Simulation summary

At the r2SCAN level, Sn diffusion in bulk fcc Ir (remark: this method missed its lab check) shows an energy barrier for migration of the pair formed by Sn on an Ir site and an Ir vacancy of 2.67 eV.